First-principles data

NaCrF6 (space group Pnma) by r2SCAN+U -> Na-projected ⟨ωph⟩ 174 cm-1, Cr-projected ⟨ωph⟩ 402 cm-1, F-projected ⟨ωph⟩ 308 cm-1